DFT results

* elementary step Zr(CH3C(CH2)CH3)I3* → ZrI3* + CH3C(CH2)CH3* on Al-terminated D0_23 ZrAl3(110): rev-vdW-DF2 (remark: this method missed its lab check; only an estimate, as no saddle converged) activation barrier from the adsorbed reactant 0.97 eV
* the reaction SiH2Cl2* → SiHCl2* + H* on Co/Si-terminated CoSi(100) precovered with 1.3 iPr-amd per nm², 1.56 nm² cell, iPr-amd: N,N'-diisopropylacetamidinate: rev-vdW-DF2 (remark: this method missed its lab check on clean surfaces' barriers; it may split as it lands) activation barrier from the adsorbed reactant 0.26 eV
* the reaction Si3H8* → SiH3SiH2* + SiH3* on Si-terminated PtSi(011) (axes b < a < c) precovered with 15.8 Si per nm², 1.58 nm² cell: r2SCAN+rVV10//rev-vdW-DF2 (remark: the same calculation in rev-vdW-DF2 missed its lab check on clean surfaces' barriers; the search may have missed a lower arrangement of the layer) activation barrier from the adsorbed reactant 1.12 eV, energy of the transition state relative to the gas-phase reactant 0.59 eV
* decomposition of *Mo(PF3)6 to *Mo(PF3)5 and *PF3 on NH-modified Mo(110) (NH coverage 6.8 nm⁻²), 1.75 nm² cell: rev-vdW-DF2 (remark: this method missed its lab check on clean surfaces' barriers; only an estimate, as no saddle converged) activation barrier from the adsorbed reactant 1.05 eV, energy of the transition state relative to the gas-phase reactant 0.54 eV
* elementary step H2O* + * → OH* + H* on Rh(100): rev-vdW-DF2 (remark: this method missed its lab check) activation barrier from the adsorbed reactant 0.62 eV, energy of the transition state relative to the gas-phase reactant 0.10 eV
* the reaction CH3OH* → CH3* + OH* on Ir(211) precovered with 1.6 (MeCp) per nm², 1.82 nm² cell: RPBE//rev-vdW-DF2 (remark: a lower path, on which other bonds change too, may exist) activation barrier from the adsorbed reactant 1.56 eV, reverse activation barrier from the separately adsorbed products 2.64 eV, energy of the transition state relative to the gas-phase reactant 1.49 eV
* dissociation of adsorbed CHOH into HCO* and H* on Al-terminated NiAl(100): r2SCAN+rVV10//rev-vdW-DF2 (remark: the same calculation in rev-vdW-DF2 missed its lab check) activation barrier from the adsorbed reactant 0.60 eV
* SiH3N(CH3)2(ads) → SiH2N(CH3)2(ads) + H(ads) on Si-terminated CoSi2(111) at an EtCp precoverage of 3.4 nm⁻², 1.49 nm² cell: RPBE//rev-vdW-DF2 (remark: the layer has a lower arrangement that the search missed; the barrier may be too high, as the path starts above the reactants' lowest state; the reactant is unbound in this method, so this means little) activation barrier from the adsorbed reactant 3.12 eV
* reaction Cu(P(CH3)3)(Cp)* → Cu(Cp)* + P(CH3)3* on Al-terminated θ-CuAl2(001) precovered with 6.0 C2H5 per nm², 1.83 nm² cell: optB88-vdW//rev-vdW-DF2 (remark: the same calculation in rev-vdW-DF2 missed its lab check on clean surfaces' barriers; the surface itself rearranges; it may split as it lands; the layer rearranges into a higher form than its reference, and a lower one may exist; the search may have missed a lower arrangement of the layer; getting through the layer probably has a higher barrier) activation barrier from the adsorbed reactant 1.77 eV
* reaction Me-amd* → CH3NC(CH3)NCH2* + H* on Ru(10-15) precovered with 17.7 Si per nm², 1.35 nm² cell, Me-amd: N,N'-dimethylacetamidinate: optB88-vdW//rev-vdW-DF2 (remark: the same calculation in rev-vdW-DF2 missed its lab check on clean surfaces' barriers; the surface itself rearranges; the layer rearranges into a lower form than its reference; the layer is metastable; a lower path, on which other bonds change too, may exist) activation barrier from the adsorbed reactant 1.72 eV
* Al(CH3)2Cl* → Al(CH3)2* + Cl* on Al/Sc-terminated Al3Sc(111) with 2.5 acac per nm², 2.03 nm² cell, acac: acetylacetonate: rev-vdW-DF2 (remark: this method missed its lab check on clean surfaces' barriers; the barrier may be too high, as the path starts above the reactants' lowest state) activation barrier from the adsorbed reactant 0.75 eV, energy of the transition state relative to the gas-phase reactant -0.59 eV
* SiF3N(CH3)2(ads) → SiF2N(CH3)2(ads) + F(ads) on HfSi(210) (Si termination, b < c < a setting): rev-vdW-DF2 (remark: this method missed its lab check; the barrier may be too low, as DFT didn't follow the whole path; DFT didn't follow the whole path) activation barrier from the adsorbed reactant 0.21 eV, energy of the transition state relative to the gas-phase reactant -0.70 eV
* HCl* → Cl* + H* on Si-terminated Mo3Si(110) with 8.9 Cl/nm² preadsorbed, 1.35 nm² cell: RPBE//rev-vdW-DF2 (remark: the layer rearranges into a higher form than its reference, and a lower one may exist) activation barrier from the adsorbed reactant 1.96 eV, reverse activation barrier from the separately adsorbed products 1.14 eV, energy of the transition state relative to the gas-phase reactant 1.96 eV
* cleavage of CH3CH(CH3)N* into CH3C(CH3)N* and H* on Al/Cu-terminated η2-CuAl(001) (setting with b shortest and a longest): rev-vdW-DF2 (remark: this method missed its lab check) activation barrier from the adsorbed reactant 0.11 eV
* decomposition of surface-bound Si2H6 to surface-bound SiH3SiH2 and H on Si-terminated IrSi(011) (b < a < c) bearing an Si precoverage of 7.6 per nm², 1.57 nm² cell: rev-vdW-DF2 (remark: this method missed its lab check on clean surfaces' barriers) activation barrier from the adsorbed reactant 0.15 eV, reverse activation barrier from the separately adsorbed products 1.17 eV, energy of the transition state relative to the gas-phase reactant -0.30 eV
* the reaction SiH2Cl2* → SiHCl2* + H* on Si-terminated MnP-type RhSi(011) (axes b < a < c) precovered with 10.1 F per nm², 1.58 nm² cell: rev-vdW-DF2 (remark: this method missed its lab check on clean surfaces' barriers; the surface itself rearranges; the layer rearranges into a lower form than its reference; the layer has a lower arrangement that the search missed; counts from the reactant's rearranged layer; may include a further rebuilding of the surface) activation barrier from the adsorbed reactant 0.11 eV
* SiH2I2* → SiH2I* + I* step on Si-terminated C54-TiSi2(111) at an I precoverage of 5.9 nm⁻², 1.36 nm² cell: RPBE//rev-vdW-DF2 (remark: the layer has a lower arrangement that the search missed; the surface itself rearranges; the reactant is unbound in this method, so this means little) activation barrier from the adsorbed reactant 2.13 eV
* the reaction Al(CH3)3* → Al(CH3)2* + CH3* on Al-terminated RuAl(100) precovered with 1.9 PF3 per nm², 1.07 nm² cell: optB88-vdW//rev-vdW-DF2 (remark: the same calculation in rev-vdW-DF2 missed its lab check on clean surfaces' barriers; an adsorbed state may be short-lived) activation barrier from the adsorbed reactant 0.71 eV
* the reaction Al(N(CH3)2)2(dmap)* → Al(N(CH3)2)2* + dmap* on Al-terminated Ni2Al3(10-11), dmap: 1-dimethylamino-2-propoxide: rev-vdW-DF2 (remark: this method missed its lab check; the barrier may be too low, as DFT didn't follow the whole path) activation barrier from the adsorbed reactant 0.58 eV, energy of the transition state relative to the gas-phase reactant -2.47 eV
* the reaction CH3OH* → CH3O* + H* on Hf/N-terminated HfN(100): RPBE//rev-vdW-DF2 activation barrier from the adsorbed reactant 0.38 eV, energy of the transition state relative to the gas-phase reactant 0.08 eV
* the reaction [CH3][N]1[Si]2[N]([CH3])[C]12[CH3]* → cyclo[C(CH3)(NCH3)N(CH3)Si]* on Ni(111): RPBE//rev-vdW-DF2 (remark: further bonds break past the saddle; the top lies below the separated reactants or products) activation barrier from the adsorbed reactant 0.66 eV
* reaction Ta(HN(CH3)2)(N(CH3)2)3N* → Ta(N(CH3)2)3N* + HN(CH3)2* on N-terminated ε-TaN(10-11): optB88-vdW//rev-vdW-DF2 (remark: the same calculation in rev-vdW-DF2 missed its lab check) activation barrier from the adsorbed reactant 0.20 eV
* the reaction H2* → 2 H* on Al/Rh-terminated RhAl(110) precovered with 4.9 I per nm², 1.01 nm² cell: r2SCAN+rVV10//rev-vdW-DF2 (remark: the same calculation in rev-vdW-DF2 missed its lab check on clean surfaces' barriers) activation barrier from the adsorbed reactant 0.02 eV, reverse activation barrier from the separately adsorbed products 0.68 eV, energy of the transition state relative to the gas-phase reactant -0.25 eV, energy of the transition state less that on the clean surface, both relative to the gas 0.47 eV
* I loss from SiH2I2* to give SiH2I* and I* on the Si-terminated (112) facet of tetragonal-phase MoSi2 already carrying 14.5 F adatoms per nm², 1.24 nm² cell: optB88-vdW//rev-vdW-DF2 (remark: the same calculation in rev-vdW-DF2 missed its lab check on clean surfaces' barriers; the surface itself rearranges; an adsorbed state may be short-lived; the layer has a lower arrangement that the search missed; the layer rearranges into a higher form than its reference, and a lower one may exist; may include a further rebuilding of the surface; only an estimate, as no saddle converged) activation barrier from the adsorbed reactant 4.59 eV